Within r2SCAN, Nd2(C2O4)(HPO3)2·4H2O [P-1] is found to have a bulk/shear modulus ratio of 2.00, a compressional wave velocity of 4.69 km s⁻¹, a speed of sound (transverse waves) of 2.57 km s⁻¹, a Debye velocity of 2.87 km s⁻¹, a characteristic Debye temperature Θ of 382 K and a κph,min of 1.1 W/m-K.
Mg3Ag4In2Ga2 [P-3m1] was studied in r2SCAN (remark: metallic, and in good metals electrons carry most of the heat), where its bulk/shear modulus ratio equals 3.77, its compressional wave velocity equals 3.63 km s⁻¹, its speed of sound (transverse waves) equals 1.61 km s⁻¹, its Debye velocity equals 1.81 km s⁻¹, its characteristic Debye temperature Θ equals 199 K and its κph,min equals 0.52 W/m-K.